Calculated properties

Crystal & Functional & Remark & Transition-state energy relative to the separately adsorbed reactants [eV] \\
\hline
the reaction Mo(CO)6* + O* → Mo(CO)5* + CO2* on Mo(111) & rev-vdW-DF2 & this method missed its lab check; a lower minimum lies just before the saddle & 1.35 \\